Computed values

crystal; space group; system; method; IP [eV]
Mg2GaSbN4; I-4; (100) surface; r2SCAN meta-GGA; 6.07
KSb3S5; P21/c; (11-1) surface; r²SCAN+rVV10; 5.23
LiAl3P2S2; P-4m2; (001) surface; r2SCAN meta-GGA; 4.16
InO; Pbca; (010) surface; r2SCAN meta-GGA; 5.87
ordered Ge0.75Si0.25O2; Immm; (010) surface; r2SCAN meta-GGA; 8.19
BeGeP2; I-42d; (110) surface; r2SCAN meta-GGA; 5.64
Sn3WO6; P21/m; (001) surface; r2SCAN meta-GGA; 5.47
Al3BS6; P21; (001) surface; r2SCAN meta-GGA; 7.01